{"formula": "a shorted capacitor of polar (Pca21) Hf0.5Zr0.5O2 (001) between V(110) electrodes", "case": "8 cation planes thick, ordered alloy, bcc V strained to fit the film, abrupt single-domain model, polarization counted from cubic fluorite", "xc": "r2SCAN+rVV10", "remark": "not checked against measurements", "out-of-plane electric field in the film (negative if it opposes the polarization) [MV/cm]": -2.7}
{"formula": "shorted MIM capacitor with a wurtzite Al₀.₆₇Sc₀.₃₃N(0001) dielectric and Pt(111) electrodes", "case": "8 cation planes thick, ordered alloy with zigzag chains of the rarer cation, fcc Pt strained to fit the film, abrupt single-domain model, with Ta in place of the metal of the electrode's first plane at its top interface, polarized toward the top interface", "xc": "PBEsol on r2SCAN+rVV10 geometries", "remark": "not checked against measurements; an electrode reconstructed", "out-of-plane electric field in the film (negative if it opposes the polarization) [MV/cm]": -0.3}
{"formula": "(001)-oriented polar orthorhombic HfO₂ (space group Pca2_1) between short-circuited titanium-terminated TiN(111) electrodes", "case": "8 cation planes thick, rock-salt TiN strained to fit the film, abrupt single-domain model, polarization counted from cubic fluorite, with 1/2 O removed and 1/2 N added for each outermost cation at its top interface, polarized away from the top interface", "xc": "LDA on r2SCAN+rVV10 geometries", "remark": "not checked against measurements", "out-of-plane electric field in the film (negative if it opposes the polarization) [MV/cm]": -1.4}
{"formula": "shorted MIM capacitor with a wurtzite Al₀.₈₆B₀.₁₄N(0001) dielectric and Ir(111) electrodes", "case": "8 cation planes thick, ordered alloy with zigzag chains of the rarer cation, fcc Ir strained to fit the film, abrupt single-domain model", "xc": "r2SCAN+rVV10", "remark": "not checked against measurements", "out-of-plane electric field in the film (negative if it opposes the polarization) [MV/cm]": -4.1}
{"formula": "(001)-oriented tetragonal P4mm BaTiO₃ sandwiched between a SrO-terminated SrRuO₃(001) bottom electrode and a SrO-terminated SrMoO₃(001) top electrode, electrodes shorted", "case": "17 cation planes thick, ending in TiO2, cubic perovskite SrRuO3 and cubic perovskite SrMoO3 strained to fit the film, abrupt single-domain model, polarized away from the top interface, reached by spontaneous reversal from the opposite polarity", "xc": "RPBE on r2SCAN+rVV10 geometries", "remark": "not checked against measurements; sensitive to the k-mesh; sensitive to spin; a band edge is near the Fermi level in r2SCAN+rVV10, so carriers may spill into the film", "out-of-plane electric field in the film (negative if it opposes the polarization) [MV/cm]": -0.7}
{"formula": "metal-ferroelectric-metal stack of (001)-oriented Pca2_1 Hf₀.₅Zr₀.₅O₂ and Si-terminated CoSi₂(001) at zero bias", "case": "8 cation planes thick, ordered alloy, fluorite-type CoSi2 strained to fit the film, abrupt single-domain model, polarization counted from cubic fluorite, with 1/2 N added for each outermost cation at its top interface, polarized away from the top interface", "xc": "LDA on r2SCAN+rVV10 geometries", "remark": "not checked against measurements; the electrode is strained by up to 5.1%", "out-of-plane electric field in the film (negative if it opposes the polarization) [MV/cm]": 1.6}
{"formula": "a shorted capacitor of polar (Pca21) Hf0.5Zr0.5O2 (001) between Mo(110) electrodes", "case": "8 cation planes thick, ordered alloy, bcc Mo strained to fit the film, abrupt single-domain model, polarization counted from cubic fluorite, with Zr in place of all the outermost cations at its top interface, polarized away from the top interface", "xc": "LDA on r2SCAN+rVV10 geometries", "remark": "not checked against measurements", "out-of-plane electric field in the film (negative if it opposes the polarization) [MV/cm]": -1.6}
{"formula": "short-circuited capacitor of wurtzite Al₀.₆₇Sc₀.₃₃N (0001) between a Pt(111) bottom electrode and an Au(111) top electrode", "case": "8 cation planes thick, ordered alloy with zigzag chains of the rarer cation, fcc Pt and fcc Au strained to fit the film, abrupt single-domain model, polarized away from the top interface", "xc": "TASK on r2SCAN+rVV10 geometries", "remark": "not checked against measurements", "out-of-plane electric field in the film (negative if it opposes the polarization) [MV/cm]": -1.3}
{"formula": "metal-ferroelectric-metal stack of (001)-oriented Pca2_1 ZrO₂ and Co-terminated CoSi₂(001) at zero bias", "case": "8 cation planes thick, fluorite-type CoSi2 strained to fit the film, abrupt single-domain model, polarization counted from cubic fluorite", "xc": "self-consistent HSE06 on r2SCAN+rVV10 geometries", "remark": "not checked against measurements; sensitive to the k-mesh; a hybrid is unreliable in the metal", "out-of-plane electric field in the film (negative if it opposes the polarization) [MV/cm]": 9.7}
{"formula": "short-circuited asymmetric capacitor of tetragonal BaTiO₃ (001) (P4mm) on SrRuO₃(001) with SrO termination, topped by Pd(001)", "case": "17 cation planes thick, ending in TiO2, cubic perovskite SrRuO3 and fcc Pd strained to fit the film, abrupt single-domain model, polarized away from the top interface, reached by spontaneous reversal from the opposite polarity", "xc": "r2SCAN+rVV10", "remark": "not checked against measurements; sensitive to spin; a band edge is near the Fermi level in r2SCAN+rVV10, so carriers may spill into the film", "out-of-plane electric field in the film (negative if it opposes the polarization) [MV/cm]": -0.9}
{"formula": "(001)-oriented polar orthorhombic Hf₀.₅Zr₀.₅O₂ (space group Pca2_1) between short-circuited titanium-terminated TiN(111) electrodes", "case": "8 cation planes thick, ordered alloy, rock-salt TiN strained to fit the film, abrupt single-domain model, polarization counted from cubic fluorite, with 1/2 H added for each outermost cation at its top interface, polarized away from the top interface", "xc": "r2SCAN+rVV10", "remark": "not checked against measurements; the film became distorted at an interface", "out-of-plane electric field in the film (negative if it opposes the polarization) [MV/cm]": -3.4}
{"formula": "shorted MIM capacitor with a wurtzite Ga₀.₆₇Sc₀.₃₃N(0001) dielectric and Ag(111) electrodes", "case": "8 cation planes thick, ordered alloy with zigzag chains of the rarer cation, fcc Ag strained to fit the film, abrupt single-domain model", "xc": "r2SCAN+rVV10", "remark": "not checked against measurements", "out-of-plane electric field in the film (negative if it opposes the polarization) [MV/cm]": -4.4}
{"formula": "a shorted capacitor of polar (Pca21) ZrO2 (001) between B-ended TiB2(0001) electrodes", "case": "8 cation planes thick, AlB2-type TiB2 strained to fit the film, abrupt single-domain model, polarization counted from cubic fluorite", "xc": "LDA on r2SCAN+rVV10 geometries", "remark": "not checked against measurements", "out-of-plane electric field in the film (negative if it opposes the polarization) [MV/cm]": 3.5}
{"formula": "shorted FeCAP made of (001)-oriented Pca21 Hf₀.₅Zr₀.₅O₂ and Ag(110) electrodes", "case": "8 cation planes thick, ordered alloy, fcc Ag strained to fit the film, abrupt single-domain model, polarization counted from cubic fluorite", "xc": "LDA on r2SCAN+rVV10 geometries", "remark": "not checked against measurements; the electrode is strained by up to 6.8%; an electrode reconstructed", "out-of-plane electric field in the film (negative if it opposes the polarization) [MV/cm]": -2.9}
{"formula": "shorted FeCAP made of (001)-oriented Pca21 Hf₀.₅Zr₀.₅O₂ and W(110) electrodes", "case": "8 cation planes thick, ordered alloy, bcc W strained to fit the film, abrupt single-domain model, polarization counted from cubic fluorite, with 1/6 O removed for each outermost cation at its top interface, polarized away from the top interface", "xc": "PBEsol on r2SCAN+rVV10 geometries", "remark": "not checked against measurements", "out-of-plane electric field in the film (negative if it opposes the polarization) [MV/cm]": 2.8}
{"formula": "(0001)-oriented wurtzite Al₀.₆₇Sc₀.₃₃N between short-circuited (001)-oriented VN electrodes", "case": "8 cation planes thick, ordered alloy with zigzag chains of the rarer cation, rock-salt VN strained to fit the film, abrupt single-domain model", "xc": "LDA on r2SCAN+rVV10 geometries", "remark": "not checked against measurements; sensitive to spin", "out-of-plane electric field in the film (negative if it opposes the polarization) [MV/cm]": -3.9}
{"formula": "Pca2_1 HfO₂(001) ferroelectric capacitor with RuAl(110) top and bottom electrodes in short circuit", "case": "8 cation planes thick, CsCl-type RuAl strained to fit the film, abrupt single-domain model, polarization counted from cubic fluorite", "xc": "TASK on r2SCAN+rVV10 geometries", "remark": "not checked against measurements", "out-of-plane electric field in the film (negative if it opposes the polarization) [MV/cm]": 4.0}
{"formula": "short-circuited Pt(001)/PbTiO₃(001)/Pt(001) capacitor with a tetragonal P4mm film", "case": "17 cation planes thick, ending in PbO, fcc Pt strained to fit the film, abrupt single-domain model, with Ba in place of all the outermost cations at its top interface, polarized away from the top interface", "xc": "LDA on r2SCAN+rVV10 geometries", "remark": "not checked against measurements", "out-of-plane electric field in the film (negative if it opposes the polarization) [MV/cm]": -1.6}
{"formula": "polar o-phase (Pca21) Hf₀.₅Zr₀.₅O₂ (111) layer between two grounded Pt (111) contacts", "case": "6 cation planes thick, ordered alloy, fcc Pt strained to fit the film, abrupt single-domain model, polarization counted from cubic fluorite, with 1/2 O removed for each outermost cation at its top interface, polarized away from the top interface", "xc": "TASK on r2SCAN+rVV10 geometries", "remark": "not checked against measurements", "out-of-plane electric field in the film (negative if it opposes the polarization) [MV/cm]": 1.8}
{"formula": "capacitor at V = 0 (film: wurtzite Al₀.₈₆B₀.₁₄N (0001), both electrodes: NbN (111) with N termination)", "case": "8 cation planes thick, ordered alloy with zigzag chains of the rarer cation, rock-salt NbN strained to fit the film, single domain", "xc": "LDA on r2SCAN+rVV10 geometries", "remark": "not checked against measurements; an electrode reconstructed; an interface reacted", "out-of-plane electric field in the film (negative if it opposes the polarization) [MV/cm]": -5.5}
{"formula": "shorted metal/Al₀.₇₅Y₀.₂₅N/metal structure ((0001)-oriented wurtzite film, Co(0001) electrodes)", "case": "8 cation planes thick, ordered alloy with zigzag chains of the rarer cation, hcp Co strained to fit the film, abrupt single-domain model", "xc": "r2SCAN+rVV10", "remark": "not checked against measurements", "out-of-plane electric field in the film (negative if it opposes the polarization) [MV/cm]": 1.6}
{"formula": "a shorted capacitor of wurtzite Al0.86B0.14N (0001) between Pt(111) electrodes", "case": "8 cation planes thick, ordered alloy with zigzag chains of the rarer cation, fcc Pt strained to fit the film, abrupt single-domain model", "xc": "TASK on r2SCAN+rVV10 geometries", "remark": "not checked against measurements; an electrode reconstructed", "out-of-plane electric field in the film (negative if it opposes the polarization) [MV/cm]": -0.2}
{"formula": "capacitor at V = 0 (film: wurtzite Al₀.₇₅Y₀.₂₅N (0001), both electrodes: ZrN (111) with Zr termination)", "case": "8 cation planes thick, ordered alloy with zigzag chains of the rarer cation, rock-salt ZrN strained to fit the film, abrupt single-domain model", "xc": "PBEsol on r2SCAN+rVV10 geometries", "remark": "not checked against measurements; carriers spilled into the film in r2SCAN+rVV10, so barriers and fields reflect a pinned band edge, not the interface", "out-of-plane electric field in the film (negative if it opposes the polarization) [MV/cm]": 8.5}
{"formula": "capacitor at V = 0 (film: wurtzite Al₀.₆₇Sc₀.₃₃N (0001), both electrodes: TiN (111) with Ti termination)", "case": "8 cation planes thick, ordered alloy with zigzag chains of the rarer cation, rock-salt TiN strained to fit the film, single domain, with Y in place of all the outermost cations at its top interface, polarized toward the top interface", "xc": "r2SCAN+rVV10", "remark": "not checked against measurements; the electrode is strained by up to 5.6%; an interface reacted", "out-of-plane electric field in the film (negative if it opposes the polarization) [MV/cm]": 1.7}